Computed values

BiLa$_4$Sb$_2$ [I-42d, tetragonal] by r2SCAN+rVV10 => normalized volume derivative of the magnetic moment, (V/M)(dM/dV) 19.5, inverse volume compressibility 50.2 GPa
Sc3FeGe3 [C2/m] by DFT-r2SCAN => normalized volume derivative of the magnetic moment, (V/M)(dM/dV) 1.12, inverse volume compressibility 99.3 GPa
Y2MnCo2 [Immm] by DFT-r2SCAN => normalized volume derivative of the magnetic moment, (V/M)(dM/dV) 1.09, inverse volume compressibility 81.9 GPa
Sn$_4$Mn$_6$YGe$_2$ [P6/mmm, hexagonal] by DFT-r2SCAN => normalized volume derivative of the magnetic moment, (V/M)(dM/dV) 1.07, inverse volume compressibility 63.8 GPa
Pd$_5$Ni$_4$ [I4/mmm, tetragonal] by DFT-r2SCAN => normalized volume derivative of the magnetic moment, (V/M)(dM/dV) 0.58, inverse volume compressibility 181 GPa
GaIr$_2$Co$_2$Mn$_2$Si [P-4m2, tetragonal] by DFT-r2SCAN => normalized volume derivative of the magnetic moment, (V/M)(dM/dV) 0.54, inverse volume compressibility 221 GPa
Co3Cu [R-3m] by DFT-r2SCAN => normalized volume derivative of the magnetic moment, (V/M)(dM/dV) 0.46, inverse volume compressibility 199 GPa
Co$_2$YB$_2$C [I4/mmm, tetragonal] by DFT-r2SCAN => normalized volume derivative of the magnetic moment, (V/M)(dM/dV) 3.18, inverse volume compressibility 188 GPa